[PBEsol on HSE06 geometries] silicon, point defect Ni_Si, charge -2, spin 1, about C3v symmetry, nucleus: Si with 4 Si at 2.36 Å, 5.9 Å from the atom with the most spin, mean of 6 alike (remark: the isotropic part lacks core polarization): ²⁹Si isotropic hyperfine coupling constant = -17.0 MHz, anisotropic HF interaction constant b for ²⁹Si (defined by A∥ = a + 2b) = -1.69 MHz